When AgCd (Fd-3m) is calculated with LDA (VWN), the density of states within about 0.2 eV of the Fermi energy is 0.251 states/eV per atom and the mean Fermi velocity ⟨v$_F$⟩ is 14.83 10⁵ m/s.